First-principles data

Calculations on the (110) surface plane of V5W4Cr intermetallic [P4/mmm] (4.3 Å thick film) with r2SCAN meta-GGA yield an E_vac − E_F of 4.73 eV.